Formula & Case & Method & Remark & Result \\
\hline
low-density a-InGaZnO₄ model with ρ = 5.24 g·cm⁻³ & O atom (neighbours Ga at 2.00 Å (which has 5 O), Zn at 2.03 Å (5 O), Zn at 2.08 Å (4 O), In at 2.10 Å (4 O); 2.91 Å from the defect) at an O vacancy (charge +2; the missing O was bonded to 1 In, 1 Ga and 1 Zn; nearest metals In at 2.6 Å, Zn at 2.9 Å and Zn at 3.4 Å) & r2SCAN meta-GGA & not checked against measurements; a learned potential made the glass; includes a lasting rearrangement of the glass; without the cell's charged background, about 0.2 eV higher per unit of positive charge; with the core hole its sign may differ & initial-state O 1s binding-energy shift (relative to its element's mean in the defect-free film) 0.85 eV; initial-state O 1s binding-energy shift (relative to the same atom without the defect) 0.59 eV \\
SiO₂ glass of ordinary density modelled by the bond-switching method & one H2 molecule & transition-state theory on r2SCAN+rVV10 & this method missed its lab check on average over such films; the glass is a bond-switching model; uncertain by an order of magnitude or more; this model of silica is too open, and so too permeable; in some cells what the saddle joins is unconfirmed & log10 of the permeability in mol/(m s Pa) (dilute gas, 25 °C, median over 5 cells) -16.7; log10 of the permeability in mol/(m s Pa) (dilute gas, 200 °C, median over 5 cells) -15.3; log10 of the permeability in mol/(m s Pa) (dilute gas, 400 °C, median over 5 cells) -14.6; log10 of the permeability in mol/(m s Pa) (dilute gas, 900 °C, median over 5 cells) -13.7 \\
a free-standing (001) film of 8 cation layers cut from non-polar orthorhombic (Pbcn) HfO2 & indexed on a 4.9 × 5.7 × 5.2 Å cell, bare & one-shot HSE06 on r2SCAN+rVV10 orbitals and geometries & not checked against measurements; the k-mesh can miss a band edge & electron affinity (from the bulk band edge, mean of both faces) 1.82 eV \\
surface reaction N₂H₄(ads) + O(ads) → NH₂NH(ads) + OH(ads) on Ru(0001) bearing 5.9 preadsorbed O per nm² & 1.02 nm² cell & r2SCAN+rVV10//rev-vdW-DF2 & the same calculation in rev-vdW-DF2 missed its lab check on clean surfaces' barriers; a lower minimum lies just before the saddle & activation barrier from the separately adsorbed reactants 0.30 eV \\